DFT results

Al2 As1 Bi3 Ga1 In1 (Pm, No. 6); r²SCAN (remark: without LO-TO splitting); highest-frequency Γ mode without LO–TO splitting 308 cm^-1
C4 Si3 Ti1 (Pmm2, No. 25), -0.5% biaxial strain in the (001) plane; PBEsol (remark: without LO-TO splitting); highest-frequency Γ mode without LO–TO splitting 827 cm^-1
Pd2 Ta1 (Cmcm, No. 63), +1.6% biaxial strain in the (001) plane, other dimensions held; HSE06 (remark: doubtful; without LO-TO splitting); highest-frequency Γ mode without LO–TO splitting 212 cm^-1
Al7P4Sb3 (R3m); PBEsol (remark: without LO-TO splitting); highest-frequency Γ mode without LO–TO splitting 446 cm^-1
In4Al2As3Sb3 (P3m1); PET-OMat-S (machine-learned potential) (remark: without LO-TO splitting); highest-frequency Γ mode without LO–TO splitting 295 cm^-1
Mg2 Te5 Zn3 (Imm2, No. 44); PBEsol (remark: without LO-TO splitting); highest-frequency Γ mode without LO–TO splitting 269 cm^-1
P3 Y2 Zr1 (I4/mmm, No. 139), +1% biaxial strain in the (001) plane, other dimensions held; HSE06 (remark: without LO-TO splitting); highest-frequency Γ mode without LO–TO splitting 341 cm^-1
Ge1 Sb4 Se7 (P-3m1, No. 164); r2SCAN+rVV10 (remark: without LO-TO splitting); highest-frequency Γ mode without LO–TO splitting 212 cm^-1
Hg1 Pb6 Te7 (I4/mmm, No. 139); MACE-MPA-0 (machine-learned potential) (remark: without LO-TO splitting); highest-frequency Γ mode without LO–TO splitting 115 cm^-1
Ge2Sn (I-4m2); PBEsol (remark: without LO-TO splitting); highest-frequency Γ mode without LO–TO splitting 247 cm^-1
Os1 Ti3 (Immm, No. 71); PET-OMat-S (machine-learned potential) (remark: without LO-TO splitting); highest-frequency Γ mode without LO–TO splitting 272 cm^-1
As2 B1 In3 P1 Sb1 (Cm, No. 8); PBEsol (remark: without LO-TO splitting); highest-frequency Γ mode without LO–TO splitting 602 cm^-1
ThSi2-type yttrium disilicide, +1% biaxial strain in the (001) plane; PET-OMat-S (machine-learned potential) (remark: without LO-TO splitting); highest-frequency Γ mode without LO–TO splitting 391 cm^-1
Au1 Rb1 S1 (P-6m2, No. 187); PBEsol (remark: without LO-TO splitting); highest-frequency Γ mode without LO–TO splitting 134 cm^-1
Ca4 O13 Sc6 (I-43m, No. 217); r²SCAN (remark: without LO-TO splitting); highest-frequency Γ mode without LO–TO splitting 692 cm^-1
YAg (P63/mmc); HSE06 (remark: without LO-TO splitting); highest-frequency Γ mode without LO–TO splitting 137 cm^-1
As2 Ca1 Co2 (P-3m1, No. 164); PBEsol (remark: without LO-TO splitting); highest-frequency Γ mode without LO–TO splitting 290 cm^-1
Cs3 F2 H1 (P-3m1, No. 164); LDA (remark: without LO-TO splitting); highest-frequency Γ mode without LO–TO splitting 724 cm^-1
TaNi6Zn (P-6m2); PBEsol (remark: without LO-TO splitting); highest-frequency Γ mode without LO–TO splitting 285 cm^-1
Al1 As2 Ga4 Sb3 (Imm2, No. 44); r²SCAN (remark: without LO-TO splitting); highest-frequency Γ mode without LO–TO splitting 342 cm^-1
F6 Ni1 Pt1 (R-3, No. 148); HSE06 (remark: without LO-TO splitting); highest-frequency Γ mode without LO–TO splitting 641 cm^-1
Nb1 Ni2 Si2 (I4/mmm, No. 139); HSEsol (remark: without LO-TO splitting); highest-frequency Γ mode without LO–TO splitting 564 cm^-1
MgZn3Se2Te2 (P3m1), -3.6% biaxial strain in the (0001) plane; r²SCAN (remark: without LO-TO splitting); highest-frequency Γ mode without LO–TO splitting 325 cm^-1
InAlBAs3 (Cm); PET-OMAD-S (machine-learned potential) (remark: without LO-TO splitting); highest-frequency Γ mode without LO–TO splitting 596 cm^-1